Formula, Space group, Case, Functional, Remark, Surface energy σ [J m-2]
intermetallic Mo2RhNi, Pmmm, "(1 1 0)-oriented surface, 8.8 Å slab", vdW-DF-cx, doubtful: it includes the strain energy of another functional's geometry, 2.96